Calculated properties

acac* → CH3C(O)CC(CH3)O* + H* on Co/Si-terminated CoSi2(110), acac: acetylacetonate | rev-vdW-DF2 (remark: this method missed its lab check) | transition-state energy relative to the adsorbed reactant 0.66 eV